We ran transition-state theory on r²SCAN+rVV10 on MoCl5 adsorbed on a full inhibitor layer of trichloro(propyl)silane (bound by Si(nPr)Cl3 + H* → SiC3H7Cl2* + HCl; 2.7 per nm²) on amorphous Al2O3 with 7.2 OH/nm² (supercell area of 1.11 nm²) (remark: not checked against measurements; one patch of a glass that a learned potential made; the slab has a lower form; with estimated vibrations) and found that its k_B T² d ln k_des/dT for molecular desorption at 400 °C is 0.68 eV, its log₁₀ of the Arrhenius prefactor for desorption of the intact molecule, in s⁻¹, at 400 °C is 16.5, its log10 of the rate coefficient for molecular desorption in s⁻¹ at 250 °C is 9.9, its log10 of the rate coefficient for molecular desorption in s⁻¹ at 400 °C is 11.4 and its log10 of the rate coefficient for molecular desorption in s⁻¹ at 550 °C is 12.3.
We ran DFT (r2SCAN) on diffusion of interstitial nitrogen in titanium aluminide (TiAl) (space group P4/mmm, no. 123) (at the highest-energy saddle point for 3D diffusion, N coordinated by 2 Al and 2 Ti) (remark: run without spin, though r2SCAN would give the crystal moments) and found that its lower N vibrational frequency ħω normal to the jump path in a rigid host lattice is 59 meV and its upper local-mode energy ħω_⊥ of nitrogen transverse to the path (frozen host) is 80 meV.
When an O atom (in CHO2; bonded to C, and to Zn of the surface) of reacted HCOOH (split into CHO2 (on Zn) and H (on O)) on fluorinated wurtzite ZnO(10-10), with 11.9 F per nm² (adsorbed at a surface density of 0.75 × 10¹⁴ per cm²) is calculated with r²SCAN ΔSCF on r²SCAN+rVV10 geometries (remark: its lab check passed, but had no case like this; the surface is metastable, as it has a lower form; other products may be lower), the O 1s XPS peak position on a binding-energy scale zeroed at the adsorbate-free surface's vacuum level and calibrated with one measured line is 538.77 eV, the O 1s binding energy shift relative to the substrate peak is 1.60 eV, the initial-state term of ΔE_B(O 1s) relative to the substrate line is 0.08 eV and the core-hole screening contribution to the O 1s BE shift relative to the substrate signal is 1.52 eV.
When the band of the skeletal bend at S bonded to C and three Mo (mixed with the Mo-S stretch of S bonded to C and three Mo; skeletal bend at Mo bonded to 10 Mo and S; one mode per cell) at the reacting site after the step EtSH → SEt* + H* (EtSH dissociates at a bond to H) on clean Mo(110) surface (simulation cell of 1.1 nm²) is calculated with DFT (PBEsol) (remark: not checked against measurements; the product may have lower forms), the absolute IR intensity A per cell (E-field perpendicular to the surface) is 0.0 km/mol.
When one impact of a neutral 25 eV Ar atom on (2×1)-reconstructed silicon (100) surface with one chlorine atom bonded to each dimer atom (incident along the normal, on a line that passes 0.51 Å from Cl 1.9 Å above the top and 0.27 Å from Si at the top, slab at 0 K) is calculated with r²SCAN molecular dynamics (remark: not checked against measurements; a longer run might end differently; one trajectory, not a mean), the final count N_broken of broken slab bonds is 0.00.
When a single Ti adatom on free-standing monolayer h-BN with an H-terminated six-atom ring vacancy (6 rim atoms, one H each) is calculated with HSE06+rVV10 on r²SCAN+rVV10 geometries (remark: not checked against measurements; an electronic state is unsure; assumes that the spin changes freely), the activation energy for penetration of the sheet from the site where it lands is 0.71 eV.
We ran rev-vdW-DF2 on the band of the rock of CH3 bonded to C (2 modes per cell) at the reacting site after the step O-H* + Ru(EtCp)(dmpd) → O-Ru(EtCp)* + Hdmpd (dmpd = 2,4-dimethylpentadienyl) on alpha-cristobalite SiO2 (101) surface carrying 4.9 × 10¹⁴ single silanols/cm² (simulation cell of 1.6 nm²) (remark: not checked against measurements; the product may have lower forms) and found that its absolute IR intensity A per cell (E-field perpendicular to the surface) is 1.4 km/mol.
We ran PBEsol + non-self-consistent spin-orbit coupling on rescaled r²SCAN geometries on a freestanding 0.82-nm-diameter nanowire oriented along the [110] direction of molybdenum disilicide (MoSi2) (space group I4/mmm, no. 139) (18 atoms/cell, cell formula Mo6Si12, 300 K, I ∥ wire axis) (remark: not checked against measurements; functionals differ widely on its moments; its moments gain little, and may vanish with more k-points) and found that its ballistic conductance G_b is 4.97 G₀, its ballistic electrical conductance divided by cross-section area is 0.729 ×10¹⁵ S/m², its ballistic conductance per unit area normalised by its bulk value is 6.02 and its electrical conductivity normalized to the bulk value for the same constant relaxation time is 3.90.